First-principles data

compound & space group & case & method & remark & result \\
\hline
AuS & Imma, orthorhombic & - & r²SCAN & - & theoretical density 6.53 g/cm^3; cohesive energy per atom 3.27 eV atom⁻¹ \\
Ca$_{2}$Sr$_{3}$Ge$_{2}$N$_{6}$ & C2/c, monoclinic & - & HSE & - & mean atomic volume 16.4 A^3/atom \\
SnHg$_{2}$S$_{2}$Br$_{2}$ & P2$_{1}$/c, monoclinic & - & r2SCAN+rVV10 & - & magnetization M 0.00 μB/atom \\
HgTaO3 & P41212 & - & GGA-PBEsol & - & modulus of elasticity in shear 60 GPa; Young's modulus of elasticity 153 GPa \\
AgCs$_{2}$SbTe$_{4}$ & Fddd, orthorhombic & - & r²SCAN & - & modulus of elasticity in shear 5 GPa; Young's modulus of elasticity 12 GPa \\
BaO$_{6}$ & C2/c, monoclinic & - & r²SCAN & - & theoretical density 3.40 g/cm^3; E$_{compound}$ − E$_{competing}$ phases 76 meV per atom; cohesive energy per atom 3.56 eV atom⁻¹ \\
VCu$_{3}$Se$_{4}$ & P$\bar{4}$3m, cubic & temperature: 300, bands: hse06, carriers: electrons, doping: 19 & AMSET without the carriers' screening of phonons (r2SCAN's bands fitted to HSE06's, with spin-orbit coupling) & - & electron mobility at 300 K (AMSET) 30 cm² V⁻¹ s⁻¹; second-best-axis μ$_{n}$ at 300 K computed with AMSET 30 cm² V⁻¹ s⁻¹; relative contribution of polar optical phonons to electron scattering in the pure crystal at 300 K 71 %; intrinsic electron–polar-phonon scattering rate at 300 K 19.3 per ps; μ$_{e}$ (n = 10¹⁹ cm⁻³, 300 K, AMSET) 13 cm² V⁻¹ s⁻¹; σ (AMSET, n$_{e}$ = 10¹⁹ cm⁻³, T = 300 K) 21 S/cm \\
SnZnO$_{2}$ & Pca2$_{1}$, orthorhombic & - & HSE & - & heat of formation -1.37 eV atom⁻¹ \\
GeSbTe$_{3}$ & R$\bar{3}$, rhombohedral & temperature: 600, bands: hse06, carriers: holes, doping: 19 & AMSET without the carriers' screening of phonons (r2SCAN's bands fitted to HSE06's, with spin-orbit coupling) & - & AMSET thermopower at 600 K for 10¹⁹ cm⁻³ hole doping 440 uV/K; AMSET-calculated p-type power factor maximized over carrier concentration at 600 K 23.0 μW/(cm K²); maximum p-type power factor along the best axis at 600 K from AMSET 26.3 μW/(cm K²); best-to-worst-axis S²σ ratio at 600 K from AMSET, at the hole concentration that maximises the best-axis S²σ 1.6; p-type zT_max at 600 K for an assumed κ$_{lat}$ 0.89 \\
Be$_{2}$GeSiN$_{4}$ & I$\bar{4}$2m, tetragonal & (1 1 0) face & r²SCAN & may be polar & surface energy per unit area 3.11 J m-2 \\
Ga$_{2}$HgSi$_{4}$Se$_{2}$ & P6$_{3}$/mmc, hexagonal & - & r2SCAN+rVV10 & - & theoretical density 4.76 g/cm^3; E$_{compound}$ − E$_{competing}$ phases 32 meV per atom; cohesive energy per atom 3.77 eV atom⁻¹ \\
W$_{2}$NdCsO$_{8}$ & C2/c, monoclinic & - & HSE & 4f levels left out & calculated VBM–CBM gap 5.20 eV \\
Au3Si4P4H & P3m1 & - & r²SCAN & - & heat of formation -0.15 eV atom⁻¹ \\
ZrBaTeO$_{6}$ & P312, trigonal & - & r²SCAN & - & mean atomic volume 16.2 A^3/atom \\
ScInMoO6 & Pbcn & - & r2SCANh & - & heat of formation -2.48 eV atom⁻¹ \\
TiZnCu$_{2}$Se$_{4}$ & P$\bar{4}$2m, tetragonal & - & r²SCAN & - & theoretical density 5.28 g/cm^3; E$_{compound}$ − E$_{competing}$ phases 132 meV per atom; cohesive energy per atom 3.66 eV atom⁻¹ \\
PtPd$_{2}$ & P$\bar{3}$m1, trigonal & - & r2SCAN, intrinsic part, bands filled at 300 K & - & unconventional spin Hall conductivity (r²SCAN, spin polarisation along the spin flow) 370 ħ/e S/cm; intrinsic spin Hall conductivity calculated with r²SCAN 1379 ħ/e S/cm \\
GaMg$_{2}$SbN$_{4}$ & Pc, monoclinic & - & r²SCAN & - & heat of formation -0.58 eV atom⁻¹ \\
AlZrMg$_{2}$B$_{8}$ & P6/mmm, hexagonal & spin-orbit: if heavy & r²SCAN & - & line resistivity at 8 nm linewidth and 300 K (square cross-section, r2SCAN with any spin-orbit coupling correction) 16.3 μΩ·cm \\
Ti$_{5}$B$_{4}$C$_{3}$ & P$\bar{3}$m1, trigonal & - & r²SCAN & - & theoretical density 4.72 g/cm^3; E$_{compound}$ − E$_{competing}$ phases 13 meV per atom; cohesive energy per atom 6.95 eV atom⁻¹; DOS at the Fermi level 0.14 per eV per atom \\
ZnBaO$_{2}$ & P3$_{1}$21, trigonal & - & r²SCAN & - & static dielectric constant ε$_{0}$ 13.6 \\
Ta$_{3}$TiCu$_{3}$O$_{11}$ & C2/c, monoclinic & - & r2SCAN+U & - & magnetization M 0.00 μB/atom \\
AuLi & F$\bar{4}$3m, cubic & - & HSE & - & heat of formation -0.01 eV atom⁻¹ \\
α-MoO$_{3}$ & Pnma, orthorhombic & - & Boltzmann equation in r2SCAN+rVV10 & - & off-diagonal fraction κ$_{OD}$/κ$_{L}$ at 300 K (BTE, r2SCAN) 3.62 %; r2SCAN Boltzmann-transport lattice thermal conductivity anisotropy (highest/lowest direction) at 300 K 5.36; lowest directional κ$_{L}$ at 300 K (r2SCAN, phonon BTE) 2.29 W/m·K; r2SCAN Boltzmann-equation mean phonon linewidth relative to frequency at 300 K 1.98 %; mean κ$_{lat}$ at T = 300 K obtained by solving the phonon Boltzmann equation with r2SCAN force constants 8.14 W/m·K; average lattice thermal conductivity at 300 K for a grain size of 20 nm (r2SCAN+rVV10) 4.4 W/m·K \\
MoSrRa$_{2}$O$_{6}$ & R$\bar{3}$, rhombohedral & - & r2SCAN+U & - & heat of formation -2.79 eV atom⁻¹ \\
KTlIn2Se4 & I422 & temperature: 300 & derived from AMSET without the carriers' screening of phonons (r2SCAN's bands fitted to HSE06's, with spin-orbit coupling), and from the phonons' Boltzmann equation (r2SCAN+rVV10) & - & peak n-type ZT at 600 K with the lattice thermal conductivity scaled from 300 K 0.69 \\
BaCu2O4 & Fmmm & temperature: 300 & HSE & - & κ$_{L}$,c (300 K, BTE, HSE06) 3.60 W/m·K \\
B1 InN & - & - & HSE & - & magnetization M 0.00 μB/atom \\
W$_{3}$TaIn$_{2}$O$_{12}$ & Pn$\bar{3}$m, cubic & - & r2SCAN+rVV10 & - & heat of formation -2.15 eV atom⁻¹ \\
NbMo5Ge5As7 & Cm & temperature: 300 & Boltzmann equation in PET-MAD, on a structure that the potential relaxed and DFT didn't & - & MLIP-BTE fraction of phonon thermal conductivity arising from intermode tunneling at 300 K 3.08 %; relative contribution of four-phonon processes to the scattering of heat-carrying modes at 300 K, from the Boltzmann transport equation with a machine-learned potential 3.6 %; thermal-conductivity-weighted median phonon mean free path at 300 K from the BTE with a machine-learning interatomic potential 57.1 nm; lattice thermal conductivity along the a axis at 300 K from the Boltzmann transport equation with a machine learning interatomic potential 9.38 W/m·K; κ$_{L}$ along b at 300 K (BTE, MLIP) 8.78 W/m·K; lattice thermal conductivity κ$_{L}$ in the c direction at 300 K from the phonon BTE with a machine learning interatomic potential 10.00 W/m·K \\
Ga$_{6}$Cu$_{6}$Mg & Immm, orthorhombic & (1 1 0) face & r²SCAN & - & surface energy per unit area 1.05 J m-2 \\
Ag$_{2}$Li$_{4}$Te$_{3}$ & P$\bar{3}$m1, trigonal & - & Meep, on r2SCAN+D4 with the gap of HSE06 & - & wire-grid polarisation extinction ratio for 193 nm light 21.3 dB; optical transmission through the wire-grid polarizer (WGP) at 193 nm 33 % \\